Computed values

* Zr₈C₄O in P4̄m2, Si-for-C substitution (site 3 of 3), 1 out of 8: BLYP N(E) within ~0.4 eV of E_F 0.590 states/eV per atom
* In5AlP3As3 in P1, neutral P interstitial, 24-atom cell, from the pure elements: DFT-r2SCAN E_form 2.46 eV
* MgIr2 in P63/mmc, neutral Ir vacancy (6-fold site), 36-atom cell: DFT-r2SCAN N(E) within ~0.4 eV of E_F 0.724 states/eV per atom
* La2Ni2AsP in P-6m2, (11-20) surface, 6.1 Å film: DFT-HSE06 (remark: doubtful: this k-mesh is coarse for a metal) valence band maximum below the vacuum level 3.53 eV
* B-Ta₂O₅, Cd-for-Ta substitution, 1 out of 8: DFT-r2SCAN energy of substitution 12.58 eV
* SnMg₂SrSi in I4mm, (100) slab, d_slab = 6.9 Å: DFT-HSE06 WF 3.71 eV
* CaVAs2O8 in C2/m, (100) surface, 8.0 Å film: HSEsol largest single-site spin moment (m_max) 0.315 μB
* CuSiF6 in P-1: TM magnetic moment per atom 0.12 μ_B/atom
* TiNb2Ru3 in P-3m1, (11-20) surface, 6.6 Å film: r²SCAN+SOC (remark: doubtful: it includes the strain energy of another functional's geometry) E_surf 2.18 J/m2
* Ru₆NbHf₅ in Immm, (001) slab, d_slab = 13.6 Å: PET-MAD-S 1.6 (machine-learned potential) E_surf 2.37 J/m2
* Ca5Ga2Al in Fmmm, In substituting for Ga, 1 in 8: DFT-r2SCAN energy of substitution 0.14 eV
* Fe₂AsPSe₂ in P2₁: DFT-HSE06 mean nearest-neighbour (NN) distance of phosphorus for a coordination number of 4 2.341 Å, mean nearest-neighbour (NN) distance of arsenic for a coordination number of 4 2.376 Å
* PdRb₂P₂ in Cmcm, neutral P on the Pd site, 30 atoms per supercell: RS-DDH calculated E_gap (HOMO-LUMO) 0.797 eV, net μ_spin per cell 1 μB, largest single-site spin moment (m_max) 0.202 μB
* Al₃Sc₄N₇ in Cm, neutral Al vacancy (site 3 of 3), 42 atoms per supercell: DFT (LDA) net μ_spin per cell 1.011 μB, largest single-site spin moment (m_max) 0.241 μB
* Al₆Ga₄P₂Sb₃As₅ in C2: MACE-MPA-0 (machine-learned potential) G_Hill 32.32 GPa, polycrystalline Young's modulus (Hill) 83.55 GPa, highest zone-center phonon frequency of the computed cell 375.3 cm⁻¹, alloy formation enthalpy from the Imm2 parent compounds Ga₂Al₃PAs₄ and Ga₂Al₃PSb₄ 16.04 meV/atom, ν_VRH 0.292, Vickers hardness H_V from an empirical formula 4.881 GPa
* ZrSc₃O₆ in P2₁/m, Br-for-O substitution (site 2 of 6), 1 out of 24: DFT-r2SCAN energy of substitution 6.94 eV
* SnGa₃Au₄Ca₂ in P4̄m2, neutral Ca vacancy, 30-atom supercell, elemental reference states: AM05 (remark: doubtful: it includes the strain energy of another functional's geometry) E_form 3.57 eV
* SnS2 in Fd-3m, Cu substituting for Sn, 25% Cu: LDA+U calculated largest energy gap near the Fermi level 0.302 eV, calculated E_gap (HOMO-LUMO) 0.000 eV [measured: undoped SnS2 (hexagonal, P-3m1): band gap = 2.3 eV]
* Ag3SF2 in Immm, (010) surface, 9.8 Å film: r²SCAN+SOC (remark: doubtful: it includes the strain energy of another functional's geometry) E_surf 0.40 J/m2
* In₄NAs₃ in Amm2, neutral As vacancy (site 2 of 2), 32-atom supercell, elemental reference states: SOGGA (remark: doubtful: it includes the strain energy of another functional's geometry) E_form 1.04 eV
* Zn₄S₃Te in P4̄m2, neutral S vacancy (site 2 of 2), 32-atom supercell, elemental reference states: DFT-PBEsol E_form 3.78 eV
* Ti₂CuO₅ in C2/c: DFT-r2SCAN a 10.35 Å, b-axis lattice constant 4.995 Å, c 6.899 Å
* Al₄CuNi₂Pt in P4mm, (110) slab, d_slab = 8.2 Å: DFT-PBEsol calculated band gap 0.00 eV
* Sn₂Pb₃SeTe₄ in Imm2, (100) slab, d_slab = 4.5 Å: HISS E_vac − E_CBM 3.50 eV